Simulation summary

When ScNi2B2C [I4/mmm, tetragonal] is calculated with GGA-PBEsol, the mean atomic volume is 10 A^3/atom.

We ran vdW-DF on NbVSe4 [Pm, monoclinic] and found that its mean atomic volume is 25 A^3/atom.